According to optB86b-vdW, IrAsTe in Pmn2₁ (+2% biaxial strain in the (100) plane) has a volume per atom of 21 A^3/atom.